{"compound": "GaN(0001) with three NH2 and one NH3 per four outermost Ga atoms, one on each", "system": "C atom (in CHO2, which has no bond to the surface; bonded to H and 2 O) of reacted HCOOH (split into CHO2 (with no bond to the surface) and H (on N)), 0.95 nm⁻² coverage", "method": "r2SCAN on r2SCAN+rVV10 geometries", "remark": "the slab has an unscreened polarization field; other products may be lower", "Bader effective charge of carbon in the ground state [e]": 1.67}